First-principles data

Calculations on BaCaSn2O6 [Pmm2] with SevenNet-l3i5 (machine-learned potential) yield a minimum optical phonon frequency ω_min at the Γ point (imaginary modes negative) of -124.2 cm^-1.

Measurements on unstrained SiO2 (amorphous) find an electronic permittivity of 2.25. Measurements on unstrained SiO2 (quartz) find a refractive index of 1.544 (at 589 nm, uniaxial crystal). With DFT (PBEsol), we obtain for orthorhombic tridymite (silica) [C2221] (-0.75% equibiaxial strain in (001)) a minimum optical phonon frequency ω_min at the Γ point (imaginary modes negative) of 43.95 cm^-1, a mean clamped-ion dielectric constant of 2.233 and an orientationally averaged refractive index in the long-wavelength limit of 1.494.

Calculations on YScBN3 [I4mm] with PET-OMAD-S (machine-learned potential) yield a minimum optical phonon frequency ω_min at the Γ point (imaginary modes negative) of -417.9 cm^-1.

Calculations on HgZn3S2Se2 [P3m1] with Stillinger-Weber (force field) yield a minimum optical phonon frequency ω_min at the Γ point (imaginary modes negative) of 47.94 cm^-1.